DFT results

Within transition-state theory on RPBE//r2SCAN+rVV10, the reaction O-HfCl(OH)2* + H2O → O-Hf(OH)3* + HCl (co-reactant's ligand exchange; following O-H* + HfCl4 → O-HfCl3* + HCl and then O-HfCl3* + H2O → O-HfCl2(OH)* + HCl and then O-HfCl2(OH)* + H2O → O-HfCl(OH)2* + HCl; the grafted Hf is bonded to one O and one OH of the surface) on hydroxylated (101) surface of α-cristobalite SiO₂, 4.9 OH nm⁻², all single silanols (cell cross-section 1.63 nm² parallel to the surface) (remark: r2SCAN+rVV10 missed its lab check on barriers; the products lie above the transition state; the saddle may be that of another motion) is found to have a log10 of the reaction rate per free site in s⁻¹ from the gas at 1 Torr and 100 °C of -0.7, a log10 of the reaction rate per free site in s⁻¹ from the gas at 1 Torr and 200 °C of 0.0, a log10 of the reaction rate per free site in s⁻¹ from the gas at 1 Torr and 300 °C of 0.5, a log10 of the reaction rate per free site in s⁻¹ from the gas at 1 Torr and 400 °C of 0.8, a log10 k (s⁻¹) for barrier crossing from the adsorbed state, 100 °C of 6.2 and a log10 k (s⁻¹) for barrier crossing from the adsorbed state, 200 °C of 7.6. decomposition of adsorbed CHNH to adsorbed CH and adsorbed NH on the Ru(101̄5) surface was studied in r2SCAN+rVV10//rev-vdW-DF2 (remark: not checked against measurements), where its reaction energy relative to isolated adsorbed species, without coadsorbate interactions equals -0.62 eV. Within HSE06 ΔSCF on r2SCAN+rVV10 geometries, a C atom (in C12H27HfO3; bonded to O and 3 C; one of 3 alike) of the adsorbed product of the step O-H* + Hf(OtBu)4 → O-Hf(OtBu)3* + tBuOH on hydroxylated α-Al2O3(0001), with 15.3 bridging OH per nm² (coverage 0.73 per nm²) (remark: not checked against measurements; the product may have lower forms) is found to have a core-level C 1s binding-energy shift (relative to C bonded to O and 3 C in gaseous Hf(OtBu)4) of -1.29 eV. a freestanding AlN thin film with (0001) orientation and 2 cation layers derived from the wurtzite structure (P63mc) (2×2 cell, with 3 × (OH⁻ added on the positive face and H⁺ added on the negative face) per 33 Å² cell, faces named by its polarization as cut) was studied in LDA on r2SCAN+rVV10 geometries (remark: not checked against measurements; the film left that phase as it relaxed, and what it became depends on the search; the phase may yet survive in DFT; sensitive to the arrangement of H), where its E_vac(P+ face) − E_vac(P− face) equals 0.61 eV. wurtzite AlN with 25% Sr and 25% Ti on the cation sublattice (fully relaxed, single Al₂₄Sr₁₂Ti₁₂N₄₈ SQS, single domain) was studied in r2SCAN meta-GGA (remark: not checked against measurements), where its stress-form piezoelectric constant (e33) equals 1.40 C m⁻², its stress-form piezoelectric constant (e31) equals -0.28 C m⁻², its stress-form piezoelectric constant (e15) equals -0.26 C m⁻² and its e31,f equals -0.97 C m⁻². Within r2SCAN+rVV10, HNMe2 adsorbed on Si(111), with one H on each top Si atom (molecularly adsorbed at 0.87 per nm²) is found to have a closest-contact distance between adsorbate N and surface H atoms not bonded to each other of 2.61 angstrom. the C + Sc system (two neutral atoms in free space) (lowest-lying state found, unrestricted orbitals) was studied in scalar-relativistic r2SCAN, where its excess of α over β electrons at an interatomic distance of 0.9 Å equals 1, its excess of α over β electrons at an interatomic distance of 1 Å equals 1, its excess of α over β electrons at an interatomic distance of 1.1 Å equals 1, its excess of α over β electrons at an interatomic distance of 1.2 Å equals 1, its excess of α over β electrons at an interatomic distance of 1.3 Å equals 1 and its excess of α over β electrons at an interatomic distance of 1.4 Å equals 1. An H atom (of a hydroxyl; nearest O at 0.999 and 1.62 Å; its O has In at 2.20 Å (which has 6 O), In at 2.20 Å (4 O), In at 2.25 Å (6 O)) at an O vacancy holding two H (charge +2; as one H on metal and a hydroxyl; the missing O was bonded to 2 In, 1 Ga and 1 Zn; nearest metals In at 2.0 Å, In at 2.2 Å, Ga at 2.2 Å, Zn at 2.9 Å and Ga at 3.4 Å) in amorphous In-Ga-Zn oxide (In:Ga:Zn = 3:1:2) was studied in r2SCAN meta-GGA (remark: such values missed their lab check, which had only other elements; a learned potential made the glass), where its ²H quadrupolar coupling constant (C_Q) equals 0.192 MHz and its quadrupolar asymmetry parameter η_Q equals 0.06. gaseous YCl2(NHMe) was studied in PBE0-D3(BJ), where its μ equals 2.94 D, its E_HOMO equals -7.07 eV, its calculated HOMO-LUMO separation equals 4.92 eV, its ZPVE equals 144.6 kJ/mol, its standard molar entropy at 298 K equals 391 J/(mol K) and its calculated harmonic wavenumber of the strongest IR absorption band equals 373 cm⁻¹. Within PBE0-D3(BJ)/SMD//B3LYP-D4 with no outer waters, the aqueous conversion of [La(OH)3(H2O)4] (roughly pentagonal bipyramidal, singlet) to [La(OH)3(H2O)] (tetrahedral, singlet) (balanced with H2O(l)) (remark: not checked against measurements) is found to have a standard Gibbs free energy change at 25 °C of -22.8 kJ/mol. Within r2SCAN+rVV10, the etch reaction MgCl2(s) + 2 NH3(g) → MgCl2(NH3)2(g) of MgCl₂ bulk phase (R-3m) is found to have an overall ΔE per removed atom of 0.26 eV. wurtzite Zn₀.₆₇Mg₀.₃₃O:Zr with 4.17% cation-site substitution and 4.17% of cation sites vacant for charge compensation (0 GPa, Zn₂₈Mg₁₆Zr₂O₄₈ quasirandom supercell, single configuration) was studied in r2SCAN meta-GGA (remark: not checked against measurements), where its lattice parameter a equals 3.296 angstrom and its lattice constant c equals 5.029 angstrom. a substrate-free HfO₂ film 5 cation layers thick, cut parallel to the (101) plane of the tetragonal P42/nmc crystal (planes indexed in a 3.6 Å × 3.6 Å × 5.2 Å cell, no surface passivation, after in-plane cell relaxation, using pre-relaxation areas) was studied in r2SCAN+rVV10 (remark: not checked against measurements; the film left that phase as it relaxed, and what it became depends on the search), where its mean cation–O bond length for 3-coordinate O at the surface equals 2.12 angstrom, its mean QTAIM charge of surface O with 3 nearest-neighbour cations equals -1.32 e, its mean cation–O bond length for 4-coordinate O at the surface equals 2.16 angstrom and its mean QTAIM charge of surface O with 4 nearest-neighbour cations equals -1.34 e. the MoO₂Cl₂ + clean bixbyite In₂O₃(111) system (molecularly adsorbed at 0.56 per nm²) was studied in RPBE-D3//r2SCAN+rVV10 (remark: not checked against measurements; at best metastable, as a reacted form is lower in r2SCAN+rVV10), where its adsorption energy, defined as E(adsorbate/surface) − E(surface) − E(free adsorbate) equals -1.42 eV. H interstitial in 5:1:3 (In:Ga:Zn) amorphous In-Ga-Zn oxide was studied in HSE06 (relaxed in HSE06) + transition-state theory with r2SCAN prefactors (remark: a learned potential made the glass; the activation energy is too high, to judge by measurements), where its standard deviation among samples of the activation energy of the defect diffusivity D, charge +1, 100 to 400 °C equals 0.21 eV. Within LAK + Landauer transport, Mg substituting for Si at the (110) twin boundary in MnP-type NiSi (2.94 solute atoms per nm²) (remark: the same calculation in r2SCAN missed its lab check on pure metals' clean boundaries; may not be converged) is found to have a solute-induced increase in specific grain boundary resistance of 0.51 fΩ m², a resistance-area product of 1.69 fΩ m², a mean electron reflectance of 50.4 % and an areal Landauer conductance of 0.2973 ×10¹⁵ S/m².